DFT results

compound & symmetry & system & method & remark & result \\
\hline
TiSi$_2$ & Fddd & isolated [100] wire in vacuum, 0.95 nm in diameter,, axes chosen so that a < b < c, 24-atom Ti$_8$Si$_{16}$ repeat unit & PBEsol on rescaled r2SCAN geometries & partly reconstructed from the ideal cut; functionals differ widely on its moments; its moments gain little, and may vanish with more k-points & electronic density of states at the Fermi energy, N(E$_F$) 0.717 states/(eV atom) \\
NiAl$_3$ & Pnma & disorder due to antisite defects, chemical long-range order 0.00 on a scale from 0 for random to 1 for ordered & r2SCAN on PBEsol geometries & the lattice partly rebuilt itself on relaxing; a cell changed shape, which a film might not allow & electronic density of states at the Fermi energy, N(E$_F$) 0.32 states/(eV atom); excess energy per atom over the defect-free crystal 0.163 eV per atom \\